Computed values

compound, symmetry, functional, remark, magnetic moment per atom [μB per atom]
CrLaO6Te, P-31c, r2SCAN+U, -, 0.00
F4HgTl2, I4/mmm, hybrid DFT (HSE06), -, 0.00
Mn3Ru, Cmcm, DFT (r2SCAN), -, 0.97
MoSi2N4, R3m, DFT (r2SCAN), -, 0.00
B2BeNi, Amm2, DFT (PBE), -, 0.00
Er2IO4Y, Cmcm, DFT (PBE), 4f moments left out, 0.00
Au2Mg, Cmmm, DFT (r2SCAN), -, 0.00
Bi2CaMgMn, P-3m1, hybrid DFT (HSE06), -, 0.00
Bi4Pt3Se3, P31m, r2SCAN+rVV10, -, 0.00
Ge3Mo4S11, P3, r2SCAN+rVV10, -, 0.00
Ag2GaInTe4, I-4, r2SCAN+rVV10, -, 0.00
BaGa2GeS6, P1, HSEsol, -, 0.00
KIr2In9, P6/mmm, DFT (r2SCAN), -, 0.00
CsNO2, P3121, DFT (r2SCAN), -, 0.00
C4FTl, P1, DFT (r2SCAN), -, 0.00
Hf4Os5P3, Amm2, DFT (r2SCAN), -, 0.00
AgBiEu, Pnma, DFT (r2SCAN), -, 2.33
B4MoU, Cmmm, DFT (PBE), -, 0.11
BaF6Si, R-3m, hybrid DFT (HSE06), -, 0.00
GeLaLi, P63mc, DFT (PBE), -, 0.00
Ba2BiO6Sm, C2/m, DFT (PBE), 4f moments left out, 0.00
InLi2Pb, P4/mmm, DFT (r2SCAN), -, 0.00
Bi2EuPb, P4/mmm, r2SCAN+rVV10, -, 0.00
Cl7Mn2Na2, C2/m, r2SCANh, -, 0.82